Compound & Symmetry & Method & Result \\
\hline
LiAuIn2Se4 & I-42m & r2SCAN+rVV10 & electron density-of-states effective mass 0.12 m₀; Nc at 300 K 1e+18 cm⁻³; CB1–CB2 separation 1.97 eV; effective hole mass 0.76 m₀; hole DOS mass mdh 2.0 m₀; VB effective density of states at 300 K 7.3e+19 cm⁻³ \\
CrIr & Pmma & r2SCAN meta-GGA & nearest-neighbour Cr–Ir distance 2.62 Å \\
CoPdPt2 & R-3m & r2SCAN+SOC & MAE density 9.95 MJ/m³; MCA energy 3.6 meV per magnetic atom; anisotropy field 40 T; magnetic hardness parameter 5.70; upper bound on (BH)_max 77 kJ/m³; spin magnetisation 0.62 T \\
CaAl2Si2O7(OH)2·H2O & Cmcm & r2SCAN meta-GGA & magnitude of the Al quadrupole coupling constant 5.97 MHz; highest Al NQR frequency 1.74 MHz; Vzz at the Si nucleus 2.51 ×10²¹ V/m²; ηQ(Si) 0.29 \\
Zr2RuPt3Si4 & P-4m2 & r2SCAN meta-GGA & stiffness matrix element C11 282 GPa; stiffness matrix element C12 147 GPa; stiffness matrix element C13 159 GPa; stiffness matrix element C33 275 GPa; stiffness matrix element C44 62.9 GPa; stiffness matrix element C66 127 GPa \\
Pt3Rh2Se10 & P-3m1 & r2SCAN+rVV10 & shear modulus of elasticity 29.3 GPa; Young's modulus of elasticity 74.6 GPa; Poisson's ratio (μ) 0.27; D_calc 8.64 g cm⁻³; K 39.8 GPa; universal anisotropy index (5G_V/GR + KV/KR − 6) 2.3 \\
Al2Po3 & Imm2 & r2SCAN+rVV10 & E_hull 19 meV/atom; cohesion energy 3.22 eV/atom; D_calc 6.53 g cm⁻³; formation energy E_f calculated with spin–orbit coupling (SOC) -0.145 eV/atom \\
ZrMn3Rh4 & Im-3m & r2SCAN meta-GGA & free-carrier plasma frequency 4.24 eV; root mean square (RMS) electron velocity on the Fermi surface 4.77 ×10⁵ m/s; electrical resistivity times electron MFP 15.2 ×10⁻¹⁶ Ω m²; degree of transport spin polarisation 2 % \\